Simulation summary

Compound  Case  Functional  Voronoi spin population of the atom [electrons]
monoclinic hafnia  zirconium-zirconium pair (Zr_{Hf}–Zr_{Hf}), charge -1, spin 1/2, about C1 symmetry, nucleus: Hf with 7 O at 2.04 to 2.26 Å, 3.56 Å from the atom with the most spin  r2SCAN on HSE06 geometries  0.012
4H-silicon carbide  gallium on the silicon site adjacent to vanadium on the silicon site, 4H polytype, charge -1, spin 1/2, on the hexagonal site of Si and the quasi-cubic site of Si, about Cs symmetry, nucleus: C with 3 Si at 1.87 Å and 1 V at 1.97 Å, 1.97 Å from the atom with the most spin, mean of 2 alike  r2SCAN on HSE06 geometries  -0.008